DFT results

the reaction cyclo[CH2CH2CH2CHCH2CH2CHCH]* → cod* + H* on Ir(211), cod: 1,5-cyclooctadiene
functional: optB88-vdW//rev-vdW-DF2
remark: not checked against measurements
surface reaction energy ΔE, each adsorbate in its own cell: -0.70 eV